Task: estimate the r2SCAN with HSE06 band edges result for a Sn antisite on the Li site (SnLi) in wurtz-stannite Li<sub>2</sub>CdSnS<sub>4</sub>.
Answer: zero-phonon line (ZPL) for electron capture at q = +2 1.99 eV, d<sub>FC</sub> (electron capture, initial charge state +2) 0.66 eV, mean phonon energy E<sub>ph</sub> for capture of an electron by the +2 charge state 30 meV, Huang–Rhys factor (lower bound) for electron capture in the +2 charge state 21.8, classical barrier height E<sub>b</sub> for radiationless electron capture at defect charge +2 0.67 eV and E<sub>em</sub> (radiative e⁻ capture, initial charge +2) 1.33 eV

Task: estimate the r2SCAN+rVV10 with HSE06 band edges result for H in an interstitial position (H<sub>i</sub>) in triclinic K<sub>2</sub>GeSe<sub>3</sub> (P-1).
Answer: (+1/-1) level relative to the valence band maximum 1.48 eV and (+1/-1) level's depth below the conduction band minimum 1.18 eV

Q: What does DFT (r2SCAN) give for a neutral B vacancy in CaRh3B2 (P6/mmm) (B-rich)?
A: The formation energy of the unrelaxed defect is 1.32 eV and the ΔM<sub>tot</sub> is 0.0 Bohr magnetons.

Q: What does hybrid DFT (HSE06) give for an Al atom occupying a Sn lattice site (AlSn) in tetragonal MgBeSn<sub>2</sub>As<sub>4</sub> (I-4) (Wyckoff 2d, x = 0, y = 0.5, z = 0.75)?
A: The (0/-1) level relative to the valence band maximum is 0.04 eV and the (0/-1) level's depth below the conduction band minimum is 1.23 eV.

Task: estimate the DFT (r2SCAN) result for a randomly substituted solid solution of SrAlIn<sub>3</sub> (I4/mmm).
Answer: formation energy -0.36 eV/atom

Q: What does r2SCAN+rVV10 with HSE06 band edges give for K vacancy in K3AlP2 (P-1) (site 2i at 0.33 0.62 0.48, in the growth that favours it most) (remark: further charges may be stable)?
A: The E<sub>f</sub>(q = -1, E<sub>F</sub> = E<sub>VBM</sub>) is 1.18 eV.

Task: estimate the r2SCAN+rVV10 result for a randomly substituted solid solution of Pd<sub>0.75</sub>Ni<sub>0.25</sub>Te<sub>2</sub> (P-3m1).
Answer: alloy mixing energy E<sub>mix</sub> 4.0 meV/atom, symmetric Margules parameter W 0.064 eV per shared site, ρ<sub>calc</sub> 8.04 g/cm³ and relative volume of mixing ΔV<sub>mix</sub>/V<sub>Vegard</sub> 0.3 %

Q: What does hybrid DFT (HSE06) give for the P-P pair (PSi–PSi) in tetragonal HfSiO<sub>4</sub> (I4<sub>1</sub>/amd)?
A: The (+2/0) level relative to the valence band maximum is 5.46 eV, the (+2/0) level's depth below the conduction band minimum is 1.78 eV, the (0/-2) level relative to the valence band maximum is 6.03 eV and the (0/-2) level's depth below the conduction band minimum is 1.21 eV.

Q: What does DFT (r2SCAN) give for dilute-limit P incorporation in fluorite-type CoSi<sub>2</sub> (remark: it replaces Si)?
A: The enthalpy of dissolution per solute atom at saturation is 0.18 eV and the volume change ΔV is -1.1 Å³ per solute atom.

Q: What does DFT (r2SCAN) give for a (311)-oriented CdNdNi4 surface (F-43m) (top layer a half layer of Ni, then Nd)?
A: The electron work function is 3.43 eV.

Q: What does DD-RSH-CAM give for interstitial Hf in Y4Hf3O12 (P-1)?
A: The (+4/+2) level relative to the valence band maximum is 5.35 eV, the (+4/+2) level's depth below the conduction band minimum is 2.02 eV, the (+2/+1) level relative to the valence band maximum is 5.82 eV and the (+2/+1) level's depth below the conduction band minimum is 1.55 eV.

Task: estimate the DFT (r2SCAN) result for the Ti-N pair (Ti<sub>Hf</sub>–N<sub>i</sub>) in monoclinic HfO<sub>2</sub> (remark: Ti_Hf–N_i(+5) may not be converged; Ti_Hf–N_i can rearrange into a lower defect).
Answer: (+5/+3) level relative to the valence band maximum -0.42 eV